DFT results

AlCuMo2Se8 (P2, #3) was studied in DFT-PBEsol, where its density of states within about 0.4 eV of the Fermi level equals 0.573 states/eV per atom.
Within DFT-PBEsol, CoMnNi6 (P4/mmm, #123) (+0.8% biaxial strain in the (001) plane) is found to have a strain normal to the (001) plane of -0.905 %.
CdTe2Zn (P-4m2, #115) was studied in DFT-PBEsol, where its calculated smallest direct gap equals 0.861 eV.
Within RPBE, CaLa3As3S (P-6m2) is found to have a mean electron effective mass of 0.61 electron masses.
Within DFT-PBEsol, tungsten diboride (WB2) (P6/mmm, #191) (on the lattice of MgB2) (remark: without LO-TO splitting) is found to have a highest zone-center phonon frequency of 787 cm⁻¹.
NaFeMnO4 (Imma) (+1.5% uniaxial strain along [001]) was studied in DFT-PBE, where its net magnetic moment equals 0.3 μB per atom.
Ba3Sr3Ge2S2 (P-4m2) was studied in PET-OMat-S (machine-learned potential), where its volume equals 39 Å³ per atom.
Ge3Si5Sn4 (Cm, #8) (at 6 GPa) was studied in DFT-PBE, where its volume equals 25 Å³ per atom.
Within DFT-r2SCAN, AlGa5P6 (C222, #21) (+1.2% biaxial strain in the (001) plane) is found to have a volume of 21 Å³ per atom.
Within DFT-PBEsol, Ba2GeO6Zr (Amm2, #38) is found to have a lowest optical phonon at the zone centre (negative if imaginary) of 92.82 cm⁻¹.
Within DFT-PBEsol, Au3KS2 (C2/m, #12) (remark: doubtful: it includes the strain energy of another functional's geometry) is found to have a formation energy of -0.2 eV per atom.
Within DFT-PBE, HfN2Zr (P4/mmm, #123) (remark: without LO-TO splitting) is found to have a highest zone-center phonon frequency of 502 cm⁻¹.
Ba2ZrPbO6 (P4/mmm) (+2% uniaxial strain along [110]) was studied in PET-OMat-S+D3(BJ) (machine-learned potential), where its volume equals 16 Å³ per atom.
Ga4P3As (Cm) was studied in SevenNet-0 (machine-learned potential), where its volume equals 22 Å³ per atom.
A two-dimensional crystal of gallium monosulfide (GaS) (+1% uniaxial strain in its plane, at right angles to a shortest lattice vector, other dimensions held) was studied in DFT-PBE, where its electron affinity equals 4.0 eV.
Within DFT-PBE, BaOSrTe (P4/mmm, #123) is found to have a volume of 32 Å³ per atom.